Simulation summary

We ran PBE on rhombohedral Ga2InO6Sc (No. 146) (+1.6% biaxial strain in the (0001) plane) and found that its lowest zone-center optical phonon frequency (negative if imaginary) is 130.2 1/cm, its mean clamped-ion dielectric constant is 4.816, its long-wavelength index of refraction (isotropic average) is 2.195 and its extraordinary minus ordinary refractive index is -0.091.
When trigonal AlGa2PSb2 (No. 156) is calculated with PET-OMat-S (machine-learned potential), the lowest zone-center optical phonon frequency (negative if imaginary) is 41.26 1/cm.
When trigonal Ga8S3Se3Te2 (No. 156) is calculated with MACE-MPA-0+D3(BJ) (machine-learned potential), the lowest zone-center optical phonon frequency (negative if imaginary) is 14.62 1/cm.
We ran optB88-vdW on trigonal HgSe2Zn (No. 156) and found that its lowest zone-center optical phonon frequency (negative if imaginary) is 24.06 1/cm.
We ran PET-MAD-S 1.6 (machine-learned potential) on orthorhombic Hg3Pb2SeTe4 (No. 44) and found that its lowest zone-center optical phonon frequency (negative if imaginary) is 13.23 1/cm.
When rhombohedral AlGaP2 (No. 160) (at 0.5 GPa) is calculated with PBE, the lowest zone-center optical phonon frequency (negative if imaginary) is 92.94 1/cm.
When a 2D sheet of WTe2 (tungsten ditelluride) (+2% biaxial strain in its plane) is calculated with Stillinger-Weber (force field), the lowest zone-center optical phonon frequency (negative if imaginary) is 111.3 1/cm.
We ran LDA on ScAlN2 (R-3m) and found that its lowest zone-center optical phonon frequency (negative if imaginary) is 223.7 1/cm.
When orthorhombic CuOSeSr (No. 63) is calculated with PBEsol, the lowest zone-center optical phonon frequency (negative if imaginary) is 34.34 1/cm.
When a 2D sheet of Se4TiW is calculated with MACE-MPA-0 (machine-learned potential), the lowest zone-center optical phonon frequency (negative if imaginary) is 86.74 1/cm.
When tetragonal Ca2CoMnO6 (No. 123) is calculated with PET-OMat-S (machine-learned potential), the lowest zone-center optical phonon frequency (negative if imaginary) is -190.1 1/cm.
We ran PBEsol on trigonal Al3GaN4 (No. 156) (+0.8% uniaxial strain along [0001]) and found that its lowest zone-center optical phonon frequency (negative if imaginary) is 129.5 1/cm, its mean clamped-ion dielectric constant is 4.854, its long-wavelength index of refraction (isotropic average) is 2.203 and its extraordinary minus ordinary refractive index is 0.050.